First-principles data

Q: What does DFT (r2SCAN) give for the (100) face of GePdPt (space group P4/nmm) (slab thickness = 3.8 Å)?
A: The calculated band gap is 0.0 eV.

Task: estimate the vdW-DF2 result for the (001) surface of Zr6N2O (space group Pnnm) (4.9 Å film).
Answer: calculated band gap 0.0 eV

Q: What does mBEEF give for Hf3S2Se2Te2 (space group C2)?
A: The calculated band gap is 0.5 eV.

Q: What does r²SCANh give for AgAu3Hg4SSe3 (space group P1)?
A: The calculated band gap is 1.0 eV.

Task: estimate the HISS result for the (11-20) face of CInNbTa (space group P-6m2) (slab thickness = 4.7 Å).
Answer: calculated band gap 0.0 eV

Task: estimate the hybrid DFT (HSE06) result for the (110) face of MgRhZr2 (space group P4mm) (slab thickness = 6.8 Å).
Answer: calculated band gap 0.0 eV

Q: What does hybrid DFT (HSE06) give for the (10-10) face of Pd2Te3 (space group P-3m1) (slab thickness = 14.2 Å)?
A: The calculated band gap is 0.0 eV.

In the lab, bulk Ga0.5In0.5P (alloy, F-43m) shows a band gap of 1.9 eV (298 K, direct, random alloy (disordered Ga/In)).
Q: What does HISS give for the (010) surface of InGaP2 (space group Cm) (4.0 Å film)?
A: The calculated band gap is 2.8 eV.